Calculated properties

r2SCAN+U+rVV10 gives orthorhombic K3Ni2O4 (Cmcm) a density of 3.53 g/cm³ and an energy above competing phases of -3 meV/atom. r2SCAN+rVV10 gives wurtzite-derived Zn2PN3 a density of 5.44 g/cm³, an energy above competing phases of -207 meV/atom and a cohesive energy of 4.15 eV/atom. r2SCAN+rVV10 predicts that cubic sodium tetraselenophosphate has a density of 3.64 g/cm³, an energy above competing phases of -24 meV/atom and a cohesive energy of 3.12 eV/atom. r2SCAN meta-GGA predicts that cubic OsGe (P213) has a density of 14.81 g/cm³, an energy above competing phases of 170 meV/atom and a cohesive energy of 5.88 eV/atom. r2SCAN meta-GGA predicts that tetragonal Hf4Fe3Cu (P4/mmm) has a density of 12.35 g/cm³, an energy above competing phases of 71 meV/atom, a cohesive energy of 5.55 eV/atom and a states at Fermi level of 0.55 per eV per atom. r2SCAN+U+rVV10 gives Cr2O(PO4) (C2/c) a density of 4.02 g/cm³ and an energy above competing phases of 51 meV/atom. r2SCAN meta-GGA gives monoclinic CrZr24W7N48 (Cm) a density of 7.01 g/cm³, an energy above competing phases of 12 meV/atom and a cohesive energy of 6.72 eV/atom. r2SCAN+U gives triclinic Cu7Cr8SnO32 (P-1) a density of 4.21 g/cm³, an energy above competing phases of 27 meV/atom and a states at Fermi level of 0.12 per eV per atom. r2SCAN meta-GGA gives Tb2MgGe2 (P4/mbm) a density of 7.21 g/cm³, an energy above competing phases of -29 meV/atom and a states at Fermi level of 0.26 per eV per atom. r2SCAN meta-GGA gives orthorhombic Sc3RhO (Cmcm) a density of 5.24 g/cm³, an energy above competing phases of 25 meV/atom, a cohesive energy of 5.77 eV/atom and a states at Fermi level of 0.81 per eV per atom. r2SCAN+rVV10 gives orthorhombic AuGeTe (Pmn21) a density of 8.60 g/cm³, an energy above competing phases of 38 meV/atom, a cohesive energy of 3.48 eV/atom and a states at Fermi level of 0.31 per eV per atom. r2SCAN+rVV10 gives triclinic Sc2S5O13 (P-1) a density of 2.96 g/cm³, an energy above competing phases of 198 meV/atom and a cohesive energy of 4.86 eV/atom. When KCuO (KAgO type, I-4m2) is measured, the density is 3.32 g/cm³ (X-ray density). r2SCAN meta-GGA gives tetragonal KCuO (I4/mmm) a density of 3.37 g/cm³, an energy above competing phases of -60 meV/atom and a cohesive energy of 3.61 eV/atom. rev-vdW-DF2 gives rhombohedral La2SbI2 (R-3m) a density of 5.60 g/cm³, an energy above competing phases of -28 meV/atom and a states at Fermi level of 0.40 per eV per atom. r2SCAN+U gives V3BO6 (Pnma) a density of 4.46 g/cm³ and an energy above competing phases of -3 meV/atom. r2SCAN meta-GGA gives orthorhombic Na3PdAs3 (Pnma) a density of 4.13 g/cm³, an energy above competing phases of 119 meV/atom, a cohesive energy of 2.71 eV/atom and a states at Fermi level of 0.04 per eV per atom. r2SCAN meta-GGA predicts that monoclinic La2Bi4O9 (P21/c) has a density of 7.70 g/cm³, an energy above competing phases of 90 meV/atom and a cohesive energy of 4.89 eV/atom. When CsHg (P-1) is measured, the density is 5.91 g/cm³ (KHg type, triclinic). r2SCAN+rVV10 predicts that CsHg (P-1) has a density of 6.07 g/cm³, an energy above competing phases of -23 meV/atom, a cohesive energy of 1.00 eV/atom and a states at Fermi level of 0.76 per eV per atom. r2SCAN+rVV10 gives La3NI3 (I4132) a density of 6.38 g/cm³, an energy above competing phases of 104 meV/atom, a cohesive energy of 4.65 eV/atom and a states at Fermi level of 0.44 per eV per atom. r2SCAN meta-GGA gives monoclinic CuPdSe2 (C2/m) a density of 6.80 g/cm³, an energy above competing phases of 101 meV/atom, a cohesive energy of 3.46 eV/atom and a states at Fermi level of 0.21 per eV per atom. In experiments on Ga2S3 (Cc), the density is 3.7 g/cm³ and the cohesive energy is 3.92 eV per atom (heats of formation). r2SCAN+rVV10 predicts that monoclinic Ga2S3 (Cc) has a density of 3.65 g/cm³, an energy above competing phases of -36 meV/atom and a cohesive energy of 3.87 eV/atom. r2SCAN+rVV10 gives rhombohedral Sc8VN6 (R-3) a density of 4.01 g/cm³, an energy above competing phases of 122 meV/atom, a cohesive energy of 6.19 eV/atom and a states at Fermi level of 0.20 per eV per atom. r2SCAN+rVV10 predicts that Fe5Si (P-3m1) has a density of 7.48 g/cm³, an energy above competing phases of 0 meV/atom, a cohesive energy of 5.07 eV/atom and a states at Fermi level of 0.64 per eV per atom. r2SCAN+rVV10 gives orthorhombic K3Tl3Bi2 (Cmcm) a density of 6.48 g/cm³, an energy above competing phases of 6 meV/atom, a cohesive energy of 2.18 eV/atom and a states at Fermi level of 0.26 per eV per atom.